DFT results

SnMgPb3Te5 in No. 160 by PET-OMAD-S (machine-learned potential) -> elastic stiffness coefficient c44 34.99 GPa, isotropic Poisson ratio (VRH) 0.287, polycrystalline longitudinal elastic wave velocity v_l 3.020 km/s, polycrystalline transverse sound velocity 1.649 km/s, Debye temperature from elastic constants 173.6 K